Calculations on the reaction O-SiMe2(OMe)* + H2O → O-SiMe2(OH)* + MeOH (co-reactant's ligand exchange; following O-H* + SiMe2(OMe)2 → O-SiMe2(OMe)* + MeOH; the grafted Si is bonded to one O of the surface) on OH-terminated α-cristobalite SiO$_2$(101) with 4.9 OH nm⁻² as single silanols (cell area 1.63 nm²) with rev-vdW-DF2//r²SCAN+rVV10 (remark: not checked against measurements) yield an adsorption energy before reaction (negative if bound) of -0.73 eV, a reaction energy (from the separated reactants to the separated products) of 0.02 eV, a reaction energy (from the separated reactants to the adsorbed products, before desorption) of -0.80 eV and a desorption energy of the gaseous product of 0.82 eV.
With RPBE//r²SCAN+rVV10, we obtain for the reaction GeH3SiH3(g) → GeH2SiH3* + H* (dissociative adsorption; GeH2SiH3 goes to the Ge rest atom and H to the Ge adatom) at an adatom and the nearest rest atom (bare Ge and bare Ge) on clean Ge(111)-2×2 with adatoms (1.66 nm² cell) (remark: not checked against measurements) an adsorption energy before reaction (negative if bound) of 0.21 eV and a reaction energy (from the separated reactants to the product) of -0.33 eV.
With RPBE//r²SCAN+rVV10, we obtain for the reaction Si4H10(g) → Si2H5* + Si2H5* (dissociative adsorption) at neighbouring atoms of two dimers in one row (bare Si and bare Si) on otherwise H-covered Si(001)-2×1 (2.36 nm² cell) (remark: not checked against measurements) an adsorption energy before reaction (negative if bound) of 0.28 eV and a reaction energy (from the separated reactants to the product) of -1.58 eV.
Calculations on the etch step *GaF + HF(g) → *GaF-F + H (on 1 As) (HF splitting its H-F bond; once the site has reacted with 1 HF) on uncovered In$_{0.5}$Ga$_{0.5}$As (110) crystal face (cell area 1.46 nm²) with HSE06-D3(BJ)//r²SCAN+rVV10 (remark: not checked against measurements; the alloy is an ordered stand-in) yield an adsorption energy before reaction (negative if bound) of -0.99 eV and a reaction energy (from the separated reactants to the product) of -0.08 eV.
With HSE06-D3(BJ)//r²SCAN+rVV10, we obtain for the reaction GeH4(g) → GeH3* + H* (dissociative adsorption; GeH3 goes to the In atom and H to the N atom) at two bonded surface atoms (bare In and bare N) on bare InN(10-10) (1.61 nm² supercell) (remark: not checked against measurements) an adsorption energy before reaction (negative if bound) of -0.51 eV and a reaction energy (from the separated reactants to the product) of -2.79 eV.
Calculations on the etch step (*N)2(*NH)SiF + HF(g) → (*N)2SiF2···*NH2 (HF adding across the Si-N back bond (to *NH), with a neighbouring group of the surface as the proton's relay) on β-Si$_3$N$_4$(0001) terminated with 6.0 NH$_2$/nm² and 6.0 NH/nm² (1.50 nm² supercell) with HSE06-D3(BJ)//r²SCAN+rVV10 (remark: not checked against measurements) yield an adsorption energy before reaction (negative if bound) of -0.72 eV.
With ωB97M-V//r²SCAN+rVV10, we obtain for the reaction S-H* + ZnEt2 → S-ZnEt* + C2H6 (first ligand exchange) on zinc-blende ZnS(110) with 2/3 ML molecular H$_2$S and 1/3 ML dissociated H$_2$S (SH + H), ML counted per top Zn (1.22 nm² supercell) (remark: not checked against measurements; the reference surface relaxed to a lower form) an adsorption energy before reaction (negative if bound) of -0.82 eV, a reaction energy (from the separated reactants to the separated products) of -2.29 eV, a reaction energy (from the separated reactants to the separated products, at the best site found) of -2.67 eV, a reaction energy (from the separated reactants to the adsorbed products, before desorption) of -2.59 eV and a desorption energy of the gaseous product of 0.30 eV.
Calculations on the reaction OH* + N2H4 → NHNH2* + H2O (surface group's replacement) on monoclinic HfO$_2$(-111) hydroxylated to 2.3 terminal OH/nm² and 2.3 bridging OH/nm² (cell area 1.31 nm²) with rev-vdW-DF2//r²SCAN+rVV10 (remark: not checked against measurements) yield an adsorption energy before reaction (negative if bound) of -1.63 eV, a reaction energy (from the separated reactants to the separated products) of -0.20 eV, a reaction energy (from the separated reactants to the adsorbed products, before desorption) of -0.86 eV and a desorption energy of the gaseous product of 0.66 eV.